## VNbCs$_2$N$_4$ (space group F$\bar{4}$3m)
PBE results
calculated band gap: 1.01 eV

## CoAgS$_2$ (space group R$\bar{3}$m)
HSE06 results
calculated band gap: 1.25 eV

## Mn$_2$YLiS$_4$ (space group P2/m)
r2SCAN results
calculated band gap: 0.99 eV

## TlSbTe$_2$ (space group R$\bar{3}$m)
HSE06 results
calculated band gap: 0.32 eV

## SnThF$_6$ (space group P3)
DD-r2SCANH with spin-orbit coupling results
calculated band gap: 7.63 eV

## MgCa$_3$Si$_2$O$_8$ (space group C2/c)
DD-r2SCANH results
calculated band gap: 8.65 eV

## Sc$_2$AsS (space group P4/mmm)
r2SCAN results
calculated band gap: 0.00 eV

## LuAgCs$_2$Cl$_6$ (space group Fm$\bar{3}$m)
HSE06 results
calculated band gap: 5.19 eV

## Fe2WO6 (space group Pbcn)
r2SCAN+rVV10 results
calculated band gap: 1.24 eV

## Cr3BC (space group Cmcm), no spin
r2SCAN results
calculated band gap: 0.00 eV

## CdDy$_2$S$_4$ (space group Fd$\bar{3}$m)
GW (G0W0 from r2SCAN) results
remark: 4f levels left out
calculated band gap: 2.58 eV
experimental value: band gap = 2.5 eV (spinel)

## CrMoCl6 (space group Fdd2)
HSE06+D3 results
calculated band gap: 2.52 eV